O monovacancy close to the am-SiO2/beta-Ga2O3(010) heterointerface, 1.5 Å from interface 1 in a-SiO2, coordinated by 2 Si
functional: HSE06
remark: one site in one model; a metastable level; includes a wider rearrangement of the stack; this method missed its lab check
transition level above valence band of amorphous SiO2 (+1/0): 1.43 eV
transition level below conduction band of amorphous SiO2 (+1/0): 6.04 eV